monoclinic rubidium cerium silver sulfide Rb2CeAg2S4 in C2/m, no. 12 | r2SCAN+rVV10 | effective electron mass in the b direction: 8.0 m₀
orthorhombic cesium tantalum selenide Cs3TaSe4 in Pnma, no. 62 | r2SCAN+rVV10 | electron effective mass along a: 1.7 m₀ | electron effective mass along the c axis: 2.4 m₀ | effective electron mass in the b direction: 3.2 m₀